DFT results

compound, space group, functional, atomic volume [Å3/atom]
zinc antimonide Zn3Sb2, Pn-3m, AM05, 24.5